DFT results

compound, symmetry, system, functional, remark, result
YAlN₂ (yttrium aluminum nitride), No. 166, -, MACE-MPA-0 (machine-learned potential), -, compression modulus 186 GPa
B₂NP, No. 187, -, rev-vdW-DF2, -, frequency of the lowest Γ-point optical mode (negative values denote imaginary frequencies) -224.0 cm^-1
β-NaFeO2-type zinc germanium nitride, -, under +4.5% shear between [001] and [010], DFT (PBEsol), -, reciprocal of the direction-averaged inverse hole effective mass 0.472 m₀; strain energy per atom 6.277 meV atom⁻¹; shear stress component 3.933 GPa
ordered W₀.₅Mo₀.₅O₃, No. 74, at 1.5 GPa, HSE06@PBE, -, calculated energy gap 1.80 eV
ordered W₀.₅Mo₀.₅N, No. 164, biaxially strained by +3.6% in the (0001) plane, DFT (PBEsol), -, calculated energy gap 0.00 eV
MnCu5, P2/m, +2.25% uniaxial strain along [001], r2SCAN+rVV10, -, DOS near E_F (about ±0.2 eV) 0.372 states/eV per atom; spin polarization around the Fermi energy -22.56 %; largest on-site spin moment 3.860 μB
CaMg₂Sb₂ (calcium magnesium antimonide), No. 164, uniaxially strained by +1.2% along [11̄00], GLLB-SC, doubtful: the result may have an error that comes from the set-up or the analysis, average electron effective mass 0.32 m₀
Zn₅SSe₃Te, No. 44, biaxially strained by +3% in the (001) plane, DFT (PBEsol), -, calculated minimum vertical band gap 1.054 eV
PbZnCd₃SeTe₄, No. 21, -, r2SCAN meta-GGA, -, calculated energy gap 0.53 eV
KLaNbRuO6, F-43m, "+3% uniaxial strain along [111], other dimensions held", DFT (PBEsol), -, "strain energy per atom 4.706 meV atom⁻¹; uniaxial stress (+ tensile, − compressive) 5.025 GPa"
aluminum niobate (AlNbO₄), No. 115, -, DFT (PBEsol), -, cell length a 3.379 Å; length of lattice vector c 5.126 Å; crystal density 5.219 g/cm3; mean distance to the closest neighbouring atom 1.902 Å; shortest Nb–neighbor distance in the first coordination shell 1.901 Å; longest center-to-vertex distance in the Nb coordination polyhedron 1.901 Å
RbMg2AsSe, I-4m2, -1.5% biaxial strain in the (001) plane, DFT (PBEsol), -, ε_⊥ (normal to the (001) plane) 0.730 %
ZrSnPb₂S₂O₄, No. 87, -, DFT (PBE), doubtful: it includes the strain energy of another functional's geometry, ΔH_f -1.37 eV/atom
W₂MoO₉ (tungsten molybdenum oxide), No. 65, under +3.38% shear between [010] and [100], PBE0@PBE, -, calculated energy gap 2.44 eV
LuRu3C, Pm-3m, -, DFT-LDA, -, DOS near E_F (about ±0.2 eV) 0.701 states/eV per atom
Pd₂TeSeS₂, No. 4, -, rVV10, -, calculated energy gap 0.00 eV
L10 iron platinum, -, biaxially strained by -1% in the (001) plane, DFT (PBE), without LO-TO splitting, ω_max(Γ) 232 cm^-1
HfMn₆Sn₆ intermetallic, No. 191, (101̄1)-layered antiferromagnetic order, MS2, -, total magnetic moment per atom 0.00 μB/atom
PZT 50/50 (Pb₂ZrTiO₆), No. 107, -, SevenNet-l3i5 (machine-learned potential), -, ΔH_f -2.36 eV/atom
LiInSi2O6, Pmm2, -, DFT (PBE), -, calculated minimum vertical band gap 3.070 eV
Cu3Au-type Cu₃Pd, -, -, DFT (PBE), -, frequency of the lowest Γ-point optical mode (negative values denote imaginary frequencies) 153.5 cm^-1
ZrTiPt₂Si₄ (zirconium titanium platinum silicide), No. 6, "(010) biaxial strain, ε_∥ = +1.5%, ε_⊥ = 0", MS2, -, DOS near E_F (about ±0.2 eV) 0.346 states/eV per atom
Li₈VO₆ (lithium vanadium oxide), No. 148, biaxially strained by +2.25% in the (0001) plane, DFT (PBEsol), -, largest on-site spin moment 0.809 μB; strain energy per atom 5.553 meV atom⁻¹; mean in-plane normal stress in the tension-positive convention 4.749 GPa
Ba2SnRuO6, P4/mmm, -, DFT (PBE), -, mean atomic volume 13.9 Å^3/atom